With DD-RSH-CAM, we obtain for an In dopant on a Mg site in ordered Mg$_{0.75}$Cd$_{0.25}$Te (P$\bar{4}$3m) (atomically ordered alloy) (remark: a charge may not be stable; this method missed its lab check on levels) a PL FWHM (300 K, hole capture, initial charge 0) of 0.37 eV.

With DD-RSH-CAM, we obtain for a Li dopant on an In site in ordered In$_{0.25}$Al$_{0.75}$P (P$\bar{4}$3m) (atomically ordered alloy) a photoluminescence linewidth at 300 K for recombination of a conduction-band electron with the defect in charge state -1 of 0.38 eV.

With DD-RSH-CAM, we obtain for K on Ca's site in CaF2 (Fm-3m) (remark: this method missed its lab check on levels) a photoluminescence linewidth at 300 K for recombination of a conduction-band electron with the defect in charge state 0 of 1.20 eV.

With DD-RSH-CAM, we obtain for a vanadium dopant on an Al site in zinc-blende aluminum phosphide (remark: this method missed its lab check on levels) a PL FWHM (300 K, hole capture, initial charge -1) of 0.30 eV.

With DD-RSH-CAM, we obtain for the Ag interstitial in alpha-aluminum fluoride (remark: a lower state may be missing; the carriers may be the host's own; a charge may not be stable; this method missed its lab check on levels) a photoluminescence linewidth at 300 K for recombination of a conduction-band electron with the defect in charge state +2 of 0.89 eV.

With HSE06, we obtain for the Pd interstitial in ferroelectric strontium bismuth tantalate (remark: a lower state may be missing; this method missed its lab check on levels) a PL FWHM (300 K, hole capture, initial charge +1) of 0.73 eV.

Calculations on the W interstitial in luzonite Ga$_{0.75}$Al$_{0.25}$As (atomically ordered alloy) with HSE06 (remark: a lower state may be missing; this method missed its lab check on levels) yield a PL FWHM (300 K, hole capture, initial charge 0) of 0.21 eV.